Calculated properties

Pa2Ir3Al9 [Cmcm] by PBEsol → volume 16.5 Å³ per atom
ZnSi5P4 [I4/m, no. 87] by PBEsol → formation energy 0.02 eV per atom